Ga3ZnY3 in C2/m
functional: r2SCAN
number of 4p electrons per gallium atom in filled states: 2.6
barycentre of the filled part of the Ga 4p band referenced to the Fermi energy: -2.04 eV